- CuIr2Sc3(110) surface [P4/mmm], 8.9 Å thick film: BEEF-vdW (remark: doubtful: it includes the strain energy of another functional's geometry) γ_surf 1.54 J/m²
- CaAg2GeS4 [I222], (100) surface, 16.9 Å film: DFT (PBEsol) γ_surf 0.25 J/m²
- PtNi2 [C2/m], (100) surface, 11.6 Å film: DFT (r2SCAN) γ_surf 2.16 J/m²
- Nb5PdRu6(001) surface [Immm], 6.4 Å thick film: DFT (LDA) (remark: doubtful: it includes the strain energy of another functional's geometry) γ_surf 3.07 J/m²
- GaAl2N3 [Cc], (010) surface, 14.1 Å film: DFT (PBEsol) γ_surf 2.20 J/m²
- Ni5Cu4 [I4/mmm], (001) surface, 3.5 Å film: MEAM (force field) γ_surf 1.62 J/m²
- As5GaIn4(11-20) surface [R3m], 6.4 Å thick film: PET-OMAD-S (machine-learned potential) γ_surf 0.55 J/m²
- Co2Cu2Ni(110) surface [I4mm], 6.9 Å thick film: EAM (force field) γ_surf 1.81 J/m²
- Ga5PtSc3(10-10) surface [P-62m], 11.4 Å thick film: hybrid DFT (HSE06) (remark: doubtful: it includes the strain energy of another functional's geometry) γ_surf 1.63 J/m²
- B19 PtTi(110) surface, 5.9 Å thick film: DFT (r2SCAN) γ_surf 2.06 J/m²
- In5S2SeTe2(11-20) surface [R-3m], 6.2 Å thick film: hybrid DFT (HSE06) (remark: doubtful: it includes the strain energy of another functional's geometry) γ_surf 0.20 J/m²
- Cu2GeSnY2(11-20) surface [P3m1], 4.4 Å thick film: hybrid DFT (HSE06) (remark: doubtful: it includes the strain energy of another functional's geometry) γ_surf 1.28 J/m²
- HgS2Sn(11-20) surface [P-3m1], 3.6 Å thick film: rev-vdW-DF2 γ_surf 0.27 J/m²
- BCoLaN(100) surface [P4/nmm], 5.5 Å thick film: DFT (PBEsol) γ_surf 2.05 J/m²
- Cu2GaMg3Y3(10-10) surface [P-62m], 6.4 Å thick film: DFT (PBEsol) γ_surf 1.30 J/m²
- GeIn2(110) surface [Fm-3m], 11.9 Å thick film: WC (remark: doubtful: it includes the strain energy of another functional's geometry) γ_surf 0.52 J/m²